Calculated properties

Task: estimate the DFT-HSE06 result for AlAu5Cd (P4/mmm) (remark: doubtful: it includes the strain energy of another functional's geometry).
Answer: formation energy from the elements -0.22 eV per atom

Task: estimate the DFT-PBEsol result for NbPd5Zn (P4/mmm).
Answer: formation energy from the elements -0.41 eV per atom

Q: What does OFR2 give for Mg2STe3Zn2 (Pm) (remark: doubtful: it includes the strain energy of another functional's geometry)?
A: The formation energy from the elements is -0.73 eV per atom.

Task: estimate the DFT-PBEsol result for AuCoOSr2 (P4/mmm).
Answer: formation energy from the elements -1.05 eV per atom

Q: What does DFT-HSE06 give for AuF5Sr (P-1)?
A: The formation energy from the elements is -2.36 eV per atom.

Q: What does MACE-MPA-0 (machine-learned potential) give for AgGa2LiSe4 (I-4)?
A: The formation energy from the elements is -0.70 eV per atom.

Q: What does PBEsol+D3(BJ) give for PbSeTeZn (R3m)?
A: The formation energy from the elements is -0.18 eV per atom.

Task: estimate the DFT-HSE06 result for Al6NbZr (C2/m) (remark: doubtful: it includes the strain energy of another functional's geometry).
Answer: formation energy from the elements -0.51 eV per atom

Task: estimate the DFT (LDA) result for CuMg4Pd (I422).
Answer: formation energy from the elements -0.33 eV per atom

Task: estimate the DFT (LDA) result for Ge2HfMo5 (P-4m2).
Answer: formation energy from the elements -0.27 eV per atom

Q: What does DFT-PBEsol give for O11SbScTi4 (Cm)?
A: The formation energy from the elements is -2.86 eV per atom.

Q: What does DFT (LDA) give for Mg7S5SeTe (R3m) (remark: doubtful: it includes the strain energy of another functional's geometry)?
A: The formation energy from the elements is -1.33 eV per atom.

Task: estimate the BLYP result for Pt2Sc (I4/mmm).
Answer: formation energy from the elements -1.04 eV per atom

Q: What does r²SCAN+rVV10 give for Ba3Bi2Se6 (R-3m)?
A: The formation energy from the elements is -1.44 eV per atom.

Task: estimate the DFT-r2SCAN result for As2Ga6PSb3 (P3m1).
Answer: formation energy from the elements -0.30 eV per atom

Task: estimate the DFT-PBEsol result for AuBaO2 (C2/m).
Answer: formation energy from the elements -1.55 eV per atom